Calculated properties

## Ba4CaSe5 (I4/mmm, tetragonal)
PET-OMat-S+D3(BJ) (machine-learned potential) results
compression modulus: 40 GPa

## Hf6Sc2In (Immm, orthorhombic)
HSE06 results
mean atomic volume: 22.8 Å^3/atom

## HfTi2Rh2NiAl3 (Amm2)
r²SCAN+rVV10 results
mean atomic volume: 15.1 Å^3/atom

## BiNO2F6 (Cmmm), at 3 GPa
SevenNet-l3i5+D3(BJ) (machine-learned potential) results
lowest q = 0 optical phonon frequency ν_opt (minus sign if imaginary): -49.12 1/cm